Computed values

InGaAlSb3 [Imm2] by r2SCAN+rVV10 -> elastic constant (C11) 96.3 GPa, elastic constant (C12) 21.8 GPa, elastic constant (C13) 39.0 GPa, elastic constant (C22) 97.0 GPa, elastic constant (C23) 40.0 GPa, elastic constant (C33) 79.8 GPa
TcO2F3 [P-1] by r2SCAN+rVV10 -> elastic constant (C44) 10.1 GPa, elastic constant (C55) 7.2 GPa, elastic constant (C66) 5.0 GPa, elastic constant (C14) -1.5 GPa, elastic constant (C15) -0.4 GPa, elastic constant (C16) -3.3 GPa
magnesium selenate [Cmcm] by DFT (r2SCAN) -> elastic constant (C44) 55.9 GPa, elastic constant (C55) 49.5 GPa, elastic constant (C66) 40.4 GPa
K2BaNb2O7 [I4/mmm] by DFT (r2SCAN) -> elastic constant (C11) 268 GPa, elastic constant (C12) 68.6 GPa, elastic constant (C13) 48.9 GPa, elastic constant (C33) 137 GPa, elastic constant (C44) 27.7 GPa, elastic constant (C66) 82.0 GPa